indium phosphide (InP) [F-43m, #216], primary knock-on phosphorus atom, one 15.7 eV recoil event along [-0.08 -1 -0.75] in a 144-atom cell at 0 K, 4-fold coordinated by In, launched 33° from the vector to a bonded neighbour, initial line of flight passing 0.7 Å from the P atom 4.1 Å ahead
functional: r2SCAN molecular dynamics
remark: may depend on what counts as a vacant site
number of surviving In vacancies: 0.00
number of surviving P vacancies: 0.00